GeVO4 (Cmmm, #65); r²SCAN+U, with HSE06's ε∞; highest zone-centre phonon wavenumber with the longitudinal-optical (LO) correction: 858 cm⁻¹